DFT results

crystal	symmetry	case	theory	remark	result
ScInTe3	Cmc21	sheet, 1 layer	rVV10	-	calculated min. direct gap 0.622 eV
Al3 Y3 Zn2	Cmcm	-	HSEsol	-	calculated Eg 0.00 eV
Ca2 Ga1 Pd6	C2/m	In_Pd (11-fold site), 1 in 24	DFT (PBEsol)	-	substitutional energy -0.33 eV
As1 B8 N3 P4	Pmm2	-	SCAN0	-	calculated widest band gap in the vicinity of the Fermi level 2.163 eV; calculated highest occupied to lowest unoccupied eigenvalue gap 2.163 eV
YPdBC	-	(100) film, about 9 Å thick (on the ordered crystal's own axes), with Rh for the outermost Pd	AM05	-	work function φ 3.54 eV
Au2 Br1 I1	-	Zn_Au in a sheet, 12.5% Zn	hybrid DFT (HSE06)	-	calculated widest band gap in the vicinity of the Fermi level 1.264 eV; calculated highest occupied to lowest unoccupied eigenvalue gap 0.000 eV
Pb2SnS3	Imm2	-	hybrid DFT (HSE06)	-	volume per atom 26.2 Å3/atom
aluminum diboride (AlB2)	P6/mmm	Si_Al, 1 in 8	DFT (LDA)	-	density of states within about 0.4 eV of the Fermi energy 0.129 states/eV per atom
Co3 Ge4 Ni1 Ti2	C222	-	DFT (LDA)	-	density of states within about 0.4 eV of the Fermi energy 0.873 states/eV per atom
HgBr2	P-3m1	neutral Br vacancy, 27-atom cell, Br-rich	HSE06+D3(BJ)	doubtful: it includes the strain energy of another functional's geometry	formation energy E_f 2.98 eV
As5 Ga6 P1	R3	neutral P_Ga (site 1 of 4), 24-atom cell, from the pure elements	PET-OMat-S (machine-learned potential)	-	formation energy E_f 2.30 eV
Cs1 H3 Na2	Immm	-	hybrid DFT (HSE06)	-	calculated Eg 3.86 eV
PdAu2	R-3m	(11-20) surface, 8.5 Å film	DFT (PBEsol)	-	specific surface energy 1.49 J/m²
zinc-blende MgSe	F-43m	Hf substituting for Mg, 1 in 27	DD-r2SCANH	-	total magnetic moment per cell 2 μB; maximum local spin moment 1.193 μB
La3 S1 Se2	P-3m1	-	WC	-	density of states within about 0.4 eV of the Fermi energy 0.593 states/eV per atom
Ag1 Al4 Co1 Ni2	P4/mmm	neutral V_Co, 32-atom cell	hybrid DFT (HSE06)	doubtful	total magnetic moment per cell 5.463 μB